Within optB88-vdW//rev-vdW-DF2, MoCl₄ (molybdenum tetrachloride) [P3̄1m] (remark: not checked against measurements; has imaginary modes; open d shells are described poorly without a U) is found to have a harmonic enthalpy of formation at 298 K (from solid Mo and Cl2 gas at 1 bar) of -1.058 eV/atom.

Within optB88-vdW//rev-vdW-DF2, alpha2-trititanium aluminide is found to have a harmonic enthalpy of formation at 298 K of -0.283 eV/atom.

V₂P (divanadium phosphide) [Pnma] was studied in RPBE//rev-vdW-DF2 (remark: not checked against measurements), where its harmonic enthalpy of formation at 298 K (from solid V and black phosphorus) equals -0.782 eV/atom.

WI2 [Cmce] was studied in optB88-vdW//rev-vdW-DF2 (remark: not checked against measurements), where its harmonic enthalpy of formation at 298 K (from solid W and I2 gas at 1 bar) equals -0.472 eV/atom.

Within RPBE//rev-vdW-DF2, ZrBr (zirconium monobromide) [R3̄m] (remark: not checked against measurements; its phonons are doubtful) is found to have a harmonic enthalpy of formation at 298 K (from solid Zr and Br2 gas at 1 bar) of -0.949 eV/atom.

Zr₂P [Cmmm] was studied in RPBE//rev-vdW-DF2 (remark: not checked against measurements), where its harmonic enthalpy of formation at 298 K (from solid Zr and black phosphorus) equals -1.088 eV/atom.

Within r2SCAN+rVV10//rev-vdW-DF2, α-diniobium carbide [Pnma] (remark: not checked against measurements) is found to have a harmonic enthalpy of formation at 298 K of -0.621 eV/atom.

Within optB88-vdW//rev-vdW-DF2, β-zirconium diiodide (remark: not checked against measurements) is found to have a harmonic enthalpy of formation at 298 K (from solid Zr and I2 gas at 1 bar) of -1.224 eV/atom.

Ta₂Si (ditantalum silicide) [I4/mcm] was studied in optB88-vdW//rev-vdW-DF2, where its harmonic enthalpy of formation at 298 K equals -0.455 eV/atom.

Within RPBE//rev-vdW-DF2, Hf₃P [P4₂/n] (remark: not checked against measurements) is found to have a harmonic enthalpy of formation at 298 K (from solid Hf and black phosphorus) of -0.771 eV/atom.

NiAs-type VP [P63/mmc] was studied in r2SCAN+rVV10//rev-vdW-DF2 (remark: not checked against measurements), where its harmonic enthalpy of formation at 298 K (from solid V and black phosphorus) equals -0.906 eV/atom.

MoF₅ (molybdenum pentafluoride) [C2/m] was studied in rev-vdW-DF2 (remark: not checked against measurements; has imaginary modes; open d shells are described poorly without a U), where its harmonic enthalpy of formation at 298 K (from solid Mo and F2 gas at 1 bar) equals -2.515 eV/atom.